Simulation summary

According to DFT (PBE), an isolated sheet of GeSb2Se4 (remark: doubtful) has an EA of 4.74 eV.